Calculated properties

Calculations on the (100) PtSbSe surface (P2_13) with DFT (LDA) yield a surface energy of 0.6 J/m². Calculations on Bi2MnFeO6 (P1) with DFT-HSE06 yield a computed least direct gap of 2.70 eV, a density of 8.19 g/cm³ and an energy above competing phases of 41 meV/atom. Calculations on Ag5Pb2O6 (P-31m) with phonons alone in r²SCAN, at 300 K yield a mean free path of electrons at 300 K in r2SCAN of 10.4 nm. Calculations on Tm2O3 (Ia-3) (wavelength: 213, thickness: 1200, diameter: 40, bias: 3, gap: HSE06, bands: semilocal) with a photodiode's simulation (drift-diffusion, with HSE06's gap and AMSET on r²SCAN's bands) yield a photodiode bandwidth of 11.91 GHz, a quantum efficiency at 213 nm of 98 %, a bandwidth-efficiency product of 11.65 GHz and a saturation current density of 2984.2 A/cm². With DFT-PBEsol, we obtain for Pd4CuH4 (I4/m) a bulk modulus of 172 GPa. With r²SCAN+rVV10, we obtain for PbCs2Te4 (Pnma) a formation energy of -0.8 eV per atom. Calculations on the (100) NbHfO3N surface (P2_1) with DFT-r2SCAN yield a semilocal ionisation energy of 7.24 eV and a semilocal electron affinity of 4.36 eV. With DFT-r2SCAN, we obtain for RuZrY (Pnma) (spin-orbit: if heavy) a resistivity at 300 K of a square wire 8 nm wide in r2SCAN, with any correction for spin-orbit coupling of 68.6 μΩ cm. With DFT-r2SCAN, we obtain for Nb4C3O2 (Cm) a formation energy of -1.1 eV per atom. With optB86b-vdW, we obtain for PbBi(OH)Te2·2H2O (Cm) a density of 5.60 g/cm³ and an energy above competing phases of 50 meV/atom. Calculations on Ga2AgSi2As5 (Imm2) (temperature: 300, grain: 50) with Boltzmann equation in PET-MAD, on a structure that the potential relaxed and DFT didn't yield a mean lattice thermal conductivity at 300 K by the Boltzmann equation in a learned potential of 6.18 W/(m K), a lattice thermal conductivity in its best direction at 300 K by the Boltzmann equation in a learned potential of 7.53 W/(m K), a lattice thermal conductivity in its worst direction at 300 K by the Boltzmann equation in a learned potential of 5.07 W/(m K), a ratio of the best direction's lattice thermal conductivity to the worst's at 300 K by the Boltzmann equation in a learned potential of 1.49, a mean lattice thermal conductivity with one isotope of each element at 300 K by the Boltzmann equation in a learned potential of 6.23 W/(m K) and a mean width of the phonons, as a share of their frequency, at 300 K by the Boltzmann equation in a learned potential of 1.06 %. Calculations on the (010) TaKSb2O6 surface (Pmm2) with DFT-r2SCAN yield a surface energy of 0.4 J/m². With Boltzmann equation in PET-MAD, on a structure that the potential relaxed and DFT didn't, we obtain for YLiF4 (P4/nbm) (temperature: 300) a mean lattice thermal conductivity at 300 K by the Boltzmann equation in a learned potential of 7.40 W/(m K), a lattice thermal conductivity in its best direction at 300 K by the Boltzmann equation in a learned potential of 8.86 W/(m K), a lattice thermal conductivity in its worst direction at 300 K by the Boltzmann equation in a learned potential of 4.48 W/(m K), a ratio of the best direction's lattice thermal conductivity to the worst's at 300 K by the Boltzmann equation in a learned potential of 1.98, a mean lattice thermal conductivity with one isotope of each element at 300 K by the Boltzmann equation in a learned potential of 7.42 W/(m K) and a mean width of the phonons, as a share of their frequency, at 300 K by the Boltzmann equation in a learned potential of 2.70 %. Experiment gives YLiF4 (I41/a) a thermal conductivity of 6 W/(m K) (single crystal). Calculations on GdYN2 (R-3m) with DFT-r2SCAN yield a density of 7.57 g/cm³, an energy above competing phases of 3 meV/atom and a cohesive energy of 6.30 eV/atom. Calculations on KSrNbWO6 (Pmmm) with optB86b-vdW yield a volume of 13 Å³ per atom. With r²SCAN+rVV10 with independent particles and HSE06's gap, where absorption reaches 1 per μm, we obtain for K2Te2 (Pbam) (remark: by direct transitions alone, 0.69 eV above the indirect gap) a photon energy at which absorption reaches 1 per μm of 1.63 eV.